- In5AsSb4 (C2/m), neutral In-on-Sb antisite (site 1 of 2), 30-atom cell, from the pure elements: PET-OMat-S (machine-learned potential) defect formation enthalpy ΔHf -0.1 eV
- Pb2Sn2Se3Te (Pmmm), neutral Te-on-Sn antisite, 32-atom cell, from the pure elements: PET-OMat-S (machine-learned potential) defect formation enthalpy ΔHf 1.2 eV
- tetragonal Ti₂MnRh₂CuGa₂ (P-4m2), neutral rhodium antisite on the copper site, 32-atom host supercell, chemical potentials taken from the elemental phases: r2SCAN+rVV10 defect formation enthalpy ΔHf -1.3 eV
- TaWSe2Te2 (P3m1), neutral Ta vacancy (next to 3 Se and 3 Te), 36-atom cell, from the pure elements: SevenNet-l3i5 (machine-learned potential) (remark: doubtful: it includes the strain energy of another functional's geometry) defect formation enthalpy ΔHf 2.0 eV
- tetragonal YTe₂ (P4/nmm), neutral vacant tellurium site (5-fold site), Y-rich environment, 24 atoms per supercell: HSE06 (remark: doubtful: it includes the strain energy of another functional's geometry) defect formation enthalpy ΔHf 1.5 eV
- In2Ga2P3As (Amm2), neutral O interstitial, 32-atom cell, from the pure elements: r²SCAN defect formation enthalpy ΔHf -1.5 eV
- orthorhombic La₂AlSi (Pmc2₁), neutral vacant lanthanum site (15-fold site), 32-atom host supercell, chemical potentials taken from the elemental phases: PET-MAD-S 1.6 (machine-learned potential) defect formation enthalpy ΔHf 2.7 eV
- tetragonal Pd₁₂Au₃Bi (P4/mmm), neutral gold antisite on the palladium site (site 1 of 5), 32-atom host supercell, chemical potentials taken from the elemental phases: r²SCAN defect formation enthalpy ΔHf -0.1 eV